At the r²SCAN level, Ni-site Zn (next to 2 Mn, 8 Ni and 2 Pt) in MnFePt₂Ni₁₂ in #123 (1 out of 24) shows a density of states N(E) averaged over approximately EF ± 0.4 eV of 0.889 states/eV per atom, a near-EF spin polarization of -63.53 %, a total spin magnetic moment of the cell of 31.88 μB and a highest spin magnetic moment among all atomic sites of 3.717 μB.
At the r²SCAN level, ordered Sn₀.₅Ge₀.₂₅Si₀.₂₅(0 1 0) surface in #11 (6.4-Å-thick slab passivated with hydrogen) shows an E_surf with the bulk solid and H₂ molecules as reference states of 0.353 J/m^2.
At the HSE06+BSE level, NaAuC₂(1 1 0) surface in #123 (film thickness 5.3 Å) shows a lowest direct exciton binding energy of 1.450 eV and an energy of the lowest optically active exciton of 2.300 eV.
According to rev-vdW-DF2, a sheet of PdF4 in Cmce (2 layers) has a computed VBM–CBM gap of 0.0 eV.
According to PBEsol+DMFT, Cu-site Zn (site 1 of 2) in Cu₂NiSnO₄ in #10 (1 out of 8) has a largest screened d-shell local moment in the paramagnetic phase of 1.894 μB and a largest equal-time local magnetic moment of any d shell of 1.925 μB.
According to r²SCAN, Sc₂Cr₂CSi₂(1 0 0) surface in #12 (film thickness 8.5 Å) (remark: doubtful) has a specific surface energy of 2.2 J/m^2.
According to DFT-LDA, CaAg₂Sn in #59 (remark: doubtful: it includes the strain energy of another functional's geometry) has an enthalpy of formation of -0.4 eV per atom.
At the r²SCAN level, a neutral Y vacancy in Y2ZnIn in Fm-3m (32-atom cell) shows a density of states N(E) averaged over approximately EF ± 0.4 eV of 0.631 states/eV per atom.
At the HSE06+BSE level, a sheet of Cu₂SnBr₆ in #148 (1-layer-thick film) shows a lowest direct exciton binding energy of 0.839 eV and an energy of the lowest optically active exciton of 1.124 eV.
At the MACE-MPA-0 (machine-learned potential) level, ScNbO₄ in #63 shows an elastic-constant Debye temperature TD of 420.7 K.
According to HSE, V₃C₂(0 1 0) surface in #63 (film thickness 13.9 Å) has a computed VBM–CBM gap of 0.0 eV.
According to PET-OMat-S (machine-learned potential), TaVCrC₂(112̄0) surface in #160 (film thickness 8.9 Å) has a specific surface energy of 2.9 J/m^2.